RuPt$_2$NiAl$_4$ (space group No. 139) | LDA | average DOS within approximately ±0.4 eV of the Fermi level: 0.344 states/eV per atom
Zn2HfO4 (space group Pbam) | r2SCAN | optical absorption threshold at 10 per micron: 4.727 eV | reflectance at 589 nm: 12.39 % | refractive index at 589 nm: 2.087 | extinction coefficient at 589 nm: 0.000 | refractive index at 193 nm: 2.759 | extinction coefficient at 193 nm: 1.304
CoNbGe$_2$ (space group No. 129) | r2SCAN+rVV10 | cell volume per atom: 14.6 Å³ per atom
Sc2HfIr2 (space group P-3m1), neutral Hf-on-Ir antisite, 45-atom cell | PBEsol | average DOS within approximately ±0.4 eV of the Fermi level: 0.662 states/eV per atom